trigonal CoPtCu₄(101̄0) slab in P3̄m1, thickness t = 13.5 Å | DFT-r2SCAN | density of states within about 0.2 eV of the Fermi energy: 0.474 states/eV per atom | electron spin polarization in an energy window around E_F: -30.01 % | largest local spin magnetic moment μ_spin: 1.974 Bohr magnetons